First-principles data

1. methylated amorphous SiO2 (a model of SiOCH), with 2.8 Si-CH3 and 1.4 OH per nm², carrying the product of O-H* + MoCp2H2 → O-MoH2(C5H5)* + CpH, H2 adsorbed, 1.45 nm² supercell, gas pressure 10 Pa: transition-state theory on r²SCAN+rVV10 (remark: not checked against measurements; one patch of a glass that a learned potential made; the slab may have a lower form) log10(equilibrium coverage) of the molecularly adsorbed species at 250 °C, as a fraction of sites and with reactions neglected -8.5